[r2SCAN+rVV10] P1 Ru1 Sr1(001) [P4/nmm]: surface energy γ = 0.5 J/m2
[r2SCAN+rVV10] lakargiite (calcium zirconium oxide), (100) facet: surface energy γ = 1.6 J/m2
[DFT-PBE] 1H-CaAlSi(10-12): surface energy γ = 0.9 J/m2
[DFT-r2SCAN] cubic scandium mononitride(100): surface energy γ = 1.4 J/m2